| formula | symmetry | functional | shear modulus μ [GPa] | elastic modulus [GPa] | Poisson's ratio (μ) | crystal density [g/cm3] | bulk modulus under hydrostatic loading [GPa] | universal elastic anisotropy index |
|---|---|---|---|---|---|---|---|---|
| tetragonal CaIn$_{2}$Te$_{4}$ (calcium indium telluride) | I422 | r²SCAN+rVV10 | 11.0 | 29.3 | 0.33 | 5.49 | 28.6 | 7.7 |
| tetragonal HfNi$_{2}$Si$_{2}$ (hafnium nickel silicide) | I4/mmm | r2SCAN | 86.0 | 224 | 0.30 | 8.76 | 189 | 0.22 |